Calculated properties

[PBEsol ΔSCF on r2SCAN+rVV10 geometries] clean Ru(0001) surface, O atom (bonded to C) of intact adsorbed CO, areal coverage of 0.99 per square nanometer: O 1s binding energy (referenced to the Fermi level, calibrated to one measured line) = 531.75 eV
[optB88-vdW//rev-vdW-DF2] elementary step BH₃* + F* ⟶ BH₂* + HF* on F-precovered Mo(110) at 7.1 F per nm², periodic surface cell of 1.12 square nanometres (remark: not checked against measurements; the layer rearranges into a higher form than its reference, and a lower one may exist; an adsorbed state may be short-lived): ΔE of reaction with adsorbates at infinite separation = 1.10 eV
[r2SCAN+rVV10//rev-vdW-DF2] the reaction AlH(Cp)* → AlH* + (Cp)* on Al/Ni-terminated NiAl(110) (remark: the same calculation in rev-vdW-DF2 missed its lab check; the barrier may be too low, as DFT didn't follow the whole path): activation energy (Ea) relative to the adsorbed reactant state = 1.46 eV
[PBEsol + Landauer transport] Si_Ru substitution at the Σ3 (111)[11̄0] STGB in CsCl-type RuAl, boundary loaded with 1.62 solute atoms per nm² (remark: the same calculation in r2SCAN missed its lab check on pure metals' clean boundaries; may not be converged): solute-induced increase in specific grain boundary resistance = 0.36 fΩ m², Sharvin-corrected specific resistance = 1.86 fΩ m², electron reflection coefficient R (mean) = 72.1 %, area-normalised Landauer conductance, G/A = 0.3876 ×10¹⁵ S/m²
[r2SCAN ΔSCF on r2SCAN+rVV10 geometries] a-HfO₂ functionalized with OH at 6.7 groups/nm², O atom (in C2F3O2; bonded to C, and to Hf of the surface; one of 2 alike) of reacted CF3COOH (split into C2F3O2 (on Hf) and H (on O)), areal coverage of 0.84 per square nanometer (remark: not checked against measurements; one small patch, and a learned potential made the glass; other products may be lower): O 1s XPS chemical shift referenced to the O atom bonded to C in the free CF₃COOH molecule = -2.61 eV, O 1s binding-energy shift excluding final-state relaxation, relative to O bound to C in gaseous CF₃COOH = -0.81 eV, screening contribution to the O 1s binding energy shift with respect to O bound to C in gaseous CF₃COOH = -1.80 eV
[ωB97M-V/SMD//B3LYP-D4] reaction intermediate for cleavage of the Si–N bond in Si(OH)₃-NHSi(CH₃)₃ (SiCN cluster model) by H₃PO₄ in aqueous solution, 3 further explicit waters, etchant at 1 mol/L, associative path; at this point: adduct: Si(central)–N(leaving) Wiberg index = 0.44, IAO net charge q(Si) of the central atom = 1.84 e, IAO charge on the leaving N = -0.92 e
[PBE0-D3(BJ)//ωB97X-D3(BJ)] dipolar dissociation (DD) channel e⁻ + SiH₃F → F⁻ + [SiH₃]⁺ + e⁻ (gas phase) (remark: not checked against measurements): 0 K thermochemical threshold energy = 11.18 eV
[transition-state theory on optB88-vdW//r2SCAN+rVV10] amorphous SiO2 with 4.1 OH per nm², reaction O-H* + MoCl5 → O-MoCl4* + HCl at a full inhibitor layer of 2,2,6,6-tetramethyl-3,5-heptanedione (enol) (bound by Hthd + OH* → C11H19O2* + H2O; 1.4 per nm²), less one molecule per cell,, 1.45 nm² cell, gas at 10 Pa (remark: not checked against measurements; from a constrained structure, not a true saddle; one patch of a glass that a learned potential made; the products lie above the transition state; the slab has a lower form; with estimated vibrations): log10 of the net rate per site in s⁻¹ at 250 °C, ignoring competing reactions = 4.1, log10 of the net rate per site in s⁻¹ at 400 °C, ignoring competing reactions = 4.1, log10 of the net rate per site in s⁻¹ at 550 °C, ignoring competing reactions = 3.9